First-principles data

At the PBE level, Zr₄CN₃ in R-3m (+1.5% (10-10) biaxial strain, out-of-plane dimension fixed) shows a density of states within about 0.2 eV of the Fermi level of 0.304 states/eV per atom.